Computed values

At the RPBE on rescaled r2SCAN cells level, a-Ta4N5 (non-spin-polarized) (remark: not checked against measurements; a learned potential made the glass) shows a mass per unit volume of 11.89 g/cm^3. At the transition-state theory on RPBE//r2SCAN+rVV10 level, the etch step (*O)3Si(CH3) + H2O(g) → (*O)2Si(CH3)(OH) + *OH (H2O breaking the Si-O back bond) on amorphous SiO2 with 4.1 × 10¹⁴ Si-CH3 groups/cm² (Si site with initial Si-O bond lengths of 1.62, 1.64 and 1.67 Å and Si-C of 1.85 Å, cleavage of the 1.62 Å bond, 1.45 nm² surface cell) (remark: r2SCAN+rVV10 missed its lab check on barriers; may include the release of crowding strain; one patch of a glass that a learned potential made; one site of one small amorphous model) shows a log10 of the reaction rate per free site in s⁻¹ from the gas phase at 1 Torr and 25 °C of -23.5, a log10 of the reaction rate per free site in s⁻¹ from the gas phase at 1 Torr and 250 °C of -12.5 and a log10 of the reaction rate per free site in s⁻¹ from the gas phase at 1 Torr and 600 °C of -6.6. According to ωB97X-D3(BJ), gaseous YH3⁻ (doublet, anion of: yttrium trihydride) has a q_Hirshfeld(Y) of -0.07 e, a Hirshfeld atomic charge of each H of -0.31 e, a Hirshfeld spin density on Y of 0.96 and a Hirshfeld spin population ρ_spin of each H of 0.01. At the HSE06 + Boltzmann transport with a constant mean free path level, tetragonal PtTl2 (I4/mcm) (relaxed using the r2SCAN functional) (remark: the same calculation in r2SCAN missed its lab check; a component's sign depends on the scattering that is assumed) shows a weak-field ordinary Hall coefficient at 295 K with the magnetic field along the a axis of -2.65 ×10⁻¹⁰ m³/C, a low-field ordinary Hall coefficient R_H at 295 K for B ∥ c of -4.89 ×10⁻¹⁰ m³/C and a 295 K ordinary Hall coeff. (low field, avg. over directions, − for electrons, + for holes) of -3.40 ×10⁻¹⁰ m³/C. According to RPBE//rev-vdW-DF2, the step in which adsorbed CH3C(O)CHC(CH2)O and adsorbed O react to give adsorbed CH2C(O)CHC(CH2)O and adsorbed OH on Rh(111) (remark: not checked against measurements) has a ΔE of reaction with adsorbates at infinite separation of 0.18 eV. At the optB88-vdW on rev-vdW-DF2 geometries level, an ordered monolayer of the silanetriol C12H25F3O3Si (O-H* + R-Si(OH)3 → O-Si(OH)2R* + H2O, R = 12,12,12-trifluorododecyl) on hydroxyl-covered (0001) plane of α-phase Al2O3 with 15.3 × 10¹⁴ bridging OH groups per cm² (3.41 × 10¹⁴ molecules/cm², 2 per cell) (remark: not checked against measurements; the silanes aren't cross-linked) shows a ΔE_rxn per molecule (vs uncoated surface + gas, negative if favourable) of -1.91 eV. According to RPBE + transition-state theory with r2SCAN vibrations, complex of one Si atom on an Hf site and one Hf vacancy in orthorhombic hafnium monosilicide (HfSi) (Pnma) (remark: the same calculation in r2SCAN missed its lab check on diffusion in compounds; a lower path may exist) has a log10 D_d ∥ b (defect diffusivity in cm²/s, T = 300 °C) of -25.2. At the r2SCAN+rVV10//rev-vdW-DF2 level, the reaction cyclo[C(CH2CH3)(SiI3)CHCHCHCH]* → cyclo[C(CH2CH3)(SiI2)CHCHCHCH]* + I* on Ni-terminated δ-Ni2Si(100) (axes b < a < c) (remark: not checked against measurements) shows a ΔE of reaction with adsorbates at infinite separation of -2.81 eV. According to CCSD(T)//ωB97X-D3(BJ), the gas-phase EI fragmentation TeHCl + e⁻ → [TeH]⁺ + Cl + 2e⁻ (remark: not checked against measurements) has a thermochemical onset at 0 K of 11.44 eV. At the HSE06 + one-dimensional multiphonon theory level, Tl at a substitutional site in diamond cubic silicon (Fd-3m) (total magnetic moment 1 μB for q = 0 and 0 μB for q = -1) (remark: from an extrapolated curve; other routes probably dominate; near or past the s-wave limit, so it only shows fast capture; such values missed their lab check badly, and real capture can be far faster) shows a σ_p (direct multiphonon, 300 K, q = -1) of 5.8e-14 cm², a σ_p (direct multiphonon, 150 K, q = -1) of 3.4e-14 cm², a σ_p (direct multiphonon, 450 K, q = -1) of 8.2e-14 cm², a direct multiphonon rate coefficient for hole capture at room temperature into the defect with initial charge q = -1 of 8.9e-07 cm³/s and a local Arrhenius activation energy of the cross-section for capturing a hole at charge -1, near 300 K of 0.02 eV. According to DD-r2SCAN, a substitutional Cu impurity at the Si site in 4H-silicon carbide (lowest-energy structure taken separately for each charge) (remark: not checked against measurements) has a lowest principal value of the force dipole tensor at defect charge q = -1, Fermi level at the top of the valence band (positive when it dilates the crystal) of 1.3 eV, a middle eigenvalue of the elastic dipole tensor, charge state -1, E_F at the valence band maximum (positive for lattice expansion) of 1.3 eV and a highest principal component of the elastic dipole tensor, P_max (charge state -1, Fermi level at the valence band maximum, positive for expansion of the host) of 13.9 eV. According to optB88-vdW//r2SCAN+rVV10, tetrakis(dimethylamido)hafnium adsorbed on a full inhibitor layer of 3-hexyne (bound by hexyne → C6H9* + ½ H2; 3.4 per nm²) on Co (0001), bare (supercell area of 1.47 nm²) (remark: not checked against measurements) has an adsorption energy for molecular (undissociated) adsorption, negative if favorable of -0.96 eV. According to RPBE//rev-vdW-DF2, the reaction Ir(Me-amd)* → Ir(CH3NC(CH2)NCH3)* + H* on Si-terminated IrSi(011) (axes b < a < c) (Me-amd: N,N'-dimethylacetamidinate) (remark: this method puts whole depositions too far uphill) has a ΔE of reaction with adsorbates at infinite separation of 0.56 eV. According to r2SCAN+rVV10, a short-circuited W(110)/Hf0.5Zr0.5O2(001)/W(110) capacitor with a polar Pca2_1 film (8 cation planes thick, ordered alloy, bcc W strained to fit the film, abrupt single-domain model, polarization counted from cubic fluorite, with 1/2 O removed for each outermost cation at its top interface, polarized toward the top interface, planes counted from the interface that the polarization points away from) (remark: not checked against measurements) has a mean Bader charge per cation in cation plane 1 of 2.43 e, a mean Bader charge per cation in cation plane 2 of 2.67 e, a mean Bader charge per cation in cation plane 3 of 2.67 e, a mean Bader charge per cation in cation plane 4 of 2.67 e, a mean Bader charge per cation in cation plane 5 of 2.67 e and a mean Bader charge per cation in cation plane 6 of 2.67 e. According to HSE06 (relaxed in HSE06), the O-site Cl dopant in amorphous InGaZnO (In/Ga/Zn = 5/1/3) (O site with d(O–Zn) = 1.99 Å and d(O–In) = 2.05, 2.09 Å in the defect-free cell) (remark: a learned potential made the glass; not checked against measurements; one site in one model) has a ΔE_rxn of O vacancy filling (½Cl2 reference, charge 0 → +1, E_F = E_C, negative when favored) of -1.73 eV and a ΔE_rxn of O vacancy filling (½Cl2 reference, charge +2 → +1, E_F = E_C, negative when favored) of -1.81 eV. At the LDA level, Hf0.5Zr0.5O2 with the monoclinic P21/c crystal structure (coherent with the (001) plane of the polar phase at +1% biaxial strain, in its own most stable orientation, one SQS supercell (Hf16Zr16O64)) (remark: not checked against measurements) shows a total energy relative to the ferroelectric orthorhombic (Pca2_1) film of -45.0 meV per formula unit.